Simulation summary

crystal & space group & theory & result & measured \\
\hline
defect chalcopyrite Al$_{2}$HgSe$_{4}$ & - & PBE & mass density 5.04 g/cm³; signed distance to the hull of all other phases (positive above) -19 meV per atom; cohesive energy E$_{c}$ 3.20 eV/atom & Al2HgSe4 (spinel, Fd-3m): density = 6.06 g/cm³ (metastable high-pressure phase, X-ray density) \\
Sr2CaAsN & Imma & DD-RSH-CAM with spin-orbit coupling & calculated DD-RSH-CAM direct–fundamental gap difference E$_{g}$,dir − E$_{g}$ 0.00 eV & - \\
TaReTe & F-43m & r2SCAN & bulk modulus 190 GPa & - \\
half-Heusler LiInSn & F-43m & HSE06 & calculated band gap 0.2 eV & - \\
TaLaN$_{3}$ & P2$_{1}$/c & r2SCANh & volume 14 A^3/atom & - \\
manganese(II) iodide & I$\bar{4}$2d & r2SCAN+U & largest altermagnetic band splitting 0.19 eV; stabilization energy of the best altermagnetic state over the best non-altermagnetic state 7.4 meV per magnetic atom & - \\
Y3Co2In4 & P-6 & r2SCAN & mass density 7.17 g/cm³; signed distance to the hull of all other phases (positive above) 63 meV per atom; cohesive energy E$_{c}$ 3.91 eV/atom; DOS at the Fermi level 0.50 per eV per atom & - \\
ZrInMnF$_{9}$ & P3m1 & r2SCAN & net magnetization 0.0 Bohr magnetons per atom & - \\